Computed values

When a Br dopant on a Se site (Br_{Se}) in Cd₂Cs₂OSe₂ (C2/m) (1 in 8) is calculated with DFT-HSE06, the computed largest Eg near the Fermi energy is 2.281 eV and the computed electronic gap between occupied and empty levels is 0.000 eV.
When calcite-type BFeO₃ is calculated with PBEsol+SOC, the highest spin moment of any atom is 3.831 Bohr magnetons and the largest magnitude of the atomic orbital moment μL is 0.027 Bohr magnetons. When it is measured, the ordered moment is 4.7 μB (for Fe, 77 K).
We ran r2SCAN+rVV10 on Au₃Y₄Zn (P4/mmm) and found that its V/N is 22.6 A^3/atom.
When CaAg2S2 (P-3m1) is calculated with DFT-PBEsol, the harmonic average of the effective mass of holes over crystal directions is 0.358 m₀, the GH is 30.25 GPa, the Young's modulus (Voigt–Reuss–Hill average) is 79.43 GPa, the elastic stiffness coefficient c11 is 113.9 GPa and the elastic stiffness coefficient c12 is 54.76 GPa.
When O₈Si₃W (C222) is calculated with rev-vdW-DF2, the computed energy gap is 0.00 eV.
We ran OFR2 on a Ga dopant on a Pb site (Ga_{Pb}) in PbPdTi (F-43m) (1 in 8) (remark: doubtful) and found that its net magnetic moment of the simulation cell (spin only) is 0.406 Bohr magnetons and its highest spin moment of any atom is 0.073 Bohr magnetons.
We ran EAM (force field) on the (10-10) surface of TaW4Mo (P-3m1) (11.7 Å film) and found that its surface formation energy is 2.89 J m⁻².
When Cs2Se (Fdd2) is calculated with PET-OMAD-S (machine-learned potential), the formation energy is -1.03 eV atom⁻¹.